Simulation summary

With vdW-DF2, we obtain for Ti(OiPr)4 adsorbed on Ru(0001), with a quarter layer of O in hcp hollows (2×2) (undissociated, 0.57 molecules/nm²) (remark: not checked against measurements) an electronic adsorption energy ΔE_ads, exothermic negative of -1.36 eV.
With RPBE//rev-vdW-DF2, we obtain for HiPr-amd adsorbed on Al/Ni-terminated NiAl(110) (HiPr-amd: N,N'-diisopropylacetamidine) (remark: the same calculation in rev-vdW-DF2 missed its lab check) an adsorbate binding energy (negative = attractive) of -0.05 eV and a formation energy w.r.t. CH4(g) + NH3(g) + H2(g) of 8.20 eV.
With HSE06-D3//r2SCAN+rVV10, we obtain for clean monoclinic ZrO2(-111) substrate after N2H4 adsorption (undissociated, 0.75 molecules/nm²) an electronic adsorption energy ΔE_ads, exothermic negative of -1.86 eV.
With RPBE-D3//r2SCAN+rVV10, we obtain for Pt(MeCp)Me3 adsorbed on bare Si0.5Ge0.5(100), with buckled dimers (p(2×2)) (undissociated, 0.82 molecules/nm²) (remark: the same calculation in r2SCAN+rVV10 missed its lab check; partly dissociated, with a bond stretched by over 18%; one random arrangement of the alloy; at best metastable, as a reacted form is lower in r2SCAN+rVV10) an electronic adsorption energy ΔE_ads, exothermic negative of -1.59 eV.
With HSE06-D3//r2SCAN+rVV10, we obtain for TaCl5 adsorbed on α-cristobalite SiO2(101) with 2.4 OSiMe3 and 2.4 OH per nm² (coverage 0.61 per nm², intact) (remark: not checked against measurements; distant slab atoms move, so it may depend on the cell's size; one of several forms of this termination) an electronic adsorption energy ΔE_ads, exothermic negative of -1.00 eV.
Calculations on SiO(ads) on W(110) with optB88-vdW//rev-vdW-DF2 (remark: the same calculation in rev-vdW-DF2 missed its lab check) yield an adsorbate binding energy (negative = attractive) of -3.30 eV and a formation energy w.r.t. H2O(g) + SiH4(g) + H2(g) of -2.07 eV.
With HSE06-D3//r2SCAN+rVV10, we obtain for SiMe3(OMe) adsorbed on fluorinated α-Al2O3(0001), with 15.3 bridging F per nm² (undissociated, 0.73 molecules/nm²) (remark: not checked against measurements) an electronic adsorption energy ΔE_ads, exothermic negative of -0.50 eV.
Calculations on SiH4 adsorption complex on hydroxylated wz-ZnO(10-10) (3.0 terminal OH/nm², 3.0 bridging OH/nm², 3.0 H2O/nm²) (undissociated, 0.75 molecules/nm²) with RPA@PBEsol//r2SCAN+rVV10 (remark: not checked against measurements) yield an electronic adsorption energy ΔE_ads, exothermic negative of -0.17 eV.
Calculations on HfI4 adsorbed on β-Si3N4(0001) with 6.0 NH2 and 6.0 NH per nm² (coverage 0.67 per nm², intact) with HSE06-D3//r2SCAN+rVV10 (remark: not checked against measurements) yield an electronic adsorption energy ΔE_ads, exothermic negative of -1.69 eV.
With r2SCAN+rVV10, we obtain for HBr on m-HfO2(-111) bearing 2.3 singly coordinated OH, 2.3 bridging OH and 2.3 molecular H2O per nm² (undissociated, 0.76 molecules/nm²) (remark: not checked against measurements; at best metastable, as a reacted form is lower in r2SCAN+rVV10) an electronic adsorption energy ΔE_ads, exothermic negative of -0.44 eV.
Calculations on H2 on chlorinated r-TiO2(110) with terminal and bridging Cl densities of 2.6 and 2.6 nm⁻² (undissociated, 0.87 molecules/nm²) with RPBE-D3//r2SCAN+rVV10 (remark: not checked against measurements; depends on the slab's thickness) yield an electronic adsorption energy ΔE_ads, exothermic negative of -0.17 eV.
Calculations on 3-hexyne adsorbed on Mo(110), with half a layer of O in threefold hollows (2×1) (undissociated, 0.89 molecules/nm²) with rev-vdW-DF2 (remark: not checked against measurements; a bond of the surface opens) yield an electronic adsorption energy ΔE_ads, exothermic negative of -3.25 eV.
Calculations on Ga(NEt2)3 adsorbed on bare Cu(111) (undissociated, 0.67 molecules/nm²) with vdW-DF2 (remark: the same calculation in r2SCAN+rVV10 missed its lab check; counts from the monomer, though the vapour can be largely dimers) yield an electronic adsorption energy ΔE_ads, exothermic negative of -0.88 eV.
Calculations on Hf(MeCp)2Me(OMe) adsorbed on amorphous Si2N2O with 1.7 NH2, 3.4 OH and 3.4 NH per nm² (coverage 0.85 per nm², intact) with r2SCAN+rVV10 (remark: not checked against measurements; one small patch, and a learned potential made the glass; the surface is metastable, as it has a lower form) yield an electronic adsorption energy ΔE_ads, exothermic negative of -1.10 eV.
With rev-vdW-DF2, we obtain for Mo(NtBu)2(NMe2)2 adsorbed on bare TiN(100) (undissociated, 0.56 molecules/nm²) (remark: the same calculation in r2SCAN+rVV10 missed its lab check) an electronic adsorption energy ΔE_ads, exothermic negative of -3.52 eV.
With r2SCAN+rVV10, we obtain for InMe3 adsorbed on bare θ-TaN(0001), ending in Ta (coverage 1.12 per nm², intact) (remark: this method missed its lab check; the surface is metastable, as it has a lower form; at best metastable, as a reacted form is lower in r2SCAN+rVV10) an electronic adsorption energy ΔE_ads, exothermic negative of -0.59 eV.
Calculations on trisilylamine adsorbed on bare Cu2O(111) (coverage 0.81 per nm², intact) with ωB97M-V//r2SCAN+rVV10 (remark: not checked against measurements; partly dissociated, with a bond stretched by over 18%; the surface is metastable, as it has a lower form; at best metastable, as a reacted form is lower in r2SCAN+rVV10) yield an electronic adsorption energy ΔE_ads, exothermic negative of -1.94 eV.
With optB88-vdW//rev-vdW-DF2, we obtain for adsorbed HI on Al/Rh-terminated RhAl(110) (remark: the same calculation in rev-vdW-DF2 missed its lab check; some starts fell apart, so it may be short-lived) an adsorbate binding energy (negative = attractive) of -0.64 eV.
Calculations on TMA on Ge(110) whose top Ge atoms each carry one H (undissociated, 0.74 molecules/nm²) with r2SCAN+rVV10 (remark: not checked against measurements; counts from the monomer, though the vapour can be largely dimers) yield an electronic adsorption energy ΔE_ads, exothermic negative of -0.48 eV.
With r2SCAN+rVV10, we obtain for SiMe3(NEt2) adsorbed on bare RuO2(110) (undissociated, 0.85 molecules/nm²) (remark: this method missed its lab check; the slab's magnetism is unchecked; the slab's magnetism is probably much exaggerated; at best metastable, as a reacted form is lower in r2SCAN+rVV10) an electronic adsorption energy ΔE_ads, exothermic negative of -1.62 eV.
With r2SCAN+rVV10//rev-vdW-DF2, we obtain for adsorbed SiH4 on Co/Si-terminated CoSi(100) (remark: the same calculation in rev-vdW-DF2 missed its lab check; the slab's lower magnetic state isn't used) an adsorbate binding energy (negative = attractive) of -1.32 eV.
With HSE06-D3//r2SCAN+rVV10, we obtain for benzotriazole adsorbed on Si(100)-(2×1), with one Cl on each dimer atom (undissociated, 0.85 molecules/nm²) (remark: not checked against measurements) an electronic adsorption energy ΔE_ads, exothermic negative of -0.45 eV.
Calculations on BH3 adsorbed on Co(0001) with r2SCAN+rVV10//rev-vdW-DF2 (remark: the same calculation in rev-vdW-DF2 missed its lab check) yield an adsorbate binding energy (negative = attractive) of -2.44 eV.
Calculations on AlCl2F adsorbed on Al-terminated γ-TiAl(110) with optB88-vdW//rev-vdW-DF2 (remark: the same calculation in rev-vdW-DF2 missed its lab check) yield an adsorbate binding energy (negative = attractive) of -2.12 eV and a formation energy referenced to solid Al and gas-phase HCl, HF and H2 of -5.67 eV.
Calculations on atomic chlorine adsorbed on HfN(100) exposing both Hf and N atoms with optB88-vdW//rev-vdW-DF2 (remark: the same calculation in rev-vdW-DF2 missed its lab check; the program warned about an electronic state) yield an adsorbate binding energy (negative = attractive) of -4.83 eV and an E_f (vs. HCl(g), H2(g)) of -2.63 eV.
With rev-vdW-DF2, we obtain for Si3H8 adsorbed on Si-terminated TiSi(210) (axes b < c < a) (remark: this method missed its lab check; an adsorbate has partly split) an adsorbate binding energy (negative = attractive) of -2.41 eV and an E_f (vs. SiH4(g), H2(g)) of -2.25 eV.
Calculations on SiMe2(NMe2)2 adsorbed on bare bixbyite Y2O3(111) (undissociated, 0.52 molecules/nm²) with r2SCAN+rVV10 (remark: not checked against measurements) yield an electronic adsorption energy ΔE_ads, exothermic negative of -1.61 eV.
Calculations on SiCl4/graphene (freestanding) (undissociated, 0.77 molecules/nm²) with RPA@PBEsol//r2SCAN+rVV10 (remark: not checked against measurements) yield an electronic adsorption energy ΔE_ads, exothermic negative of -0.36 eV.
With RPBE-D3//r2SCAN+rVV10, we obtain for H2O adsorbed on GaN(0001), with OH on three in four of the top Ga atoms and H2O on the rest (undissociated, 0.95 molecules/nm²) (remark: not checked against measurements; the slab has an unscreened polarization field; the surface is metastable, as it has a lower form; a bond of the surface opens) an electronic adsorption energy ΔE_ads, exothermic negative of -0.65 eV.
Calculations on CF2 adsorbed on a free monolayer of WSe2 (coverage 0.66 per nm², intact) with RPBE-D3//r2SCAN+rVV10 (remark: not checked against measurements) yield an electronic adsorption energy ΔE_ads, exothermic negative of -0.15 eV.
Calculations on C2H4/C54-TiSi2(111) (Si-terminated) with rev-vdW-DF2 (remark: this method missed its lab check) yield an adsorbate binding energy (negative = attractive) of -0.85 eV and an E_f (vs. CH4(g), H2(g)) of 1.50 eV.
With r2SCAN+rVV10//rev-vdW-DF2, we obtain for Ti(CH3)2Cp2 adsorbed on Al-terminated Al3Ti(110) (remark: the same calculation in rev-vdW-DF2 missed its lab check; some starts fell apart, so it may be short-lived) an adsorbate binding energy (negative = attractive) of -0.68 eV and a formation energy relative to Ti(s), CH4(g) and H2(g) of 12.06 eV.